Calculated properties

Formula & Space group & System & Functional & Result \\
\hline
MoNiO$_3$ & R$\bar{3}$ & under biaxial strain of +1% in the (0001) plane & PBEsol+DMFT & largest lasting moment of a d shell in the paramagnet 1.741 μB; largest instantaneous moment of a d shell 1.846 μB \\
PdTe$_2$ & P$\bar{3}$m1 & ε_[11$\bar{2}$0] = +1%, uniaxial & PBEsol+DMFT & largest lasting moment of a d shell in the paramagnet 0.032 μB; largest instantaneous moment of a d shell 0.818 μB; mass enhancement of the quasiparticles 1.019 \\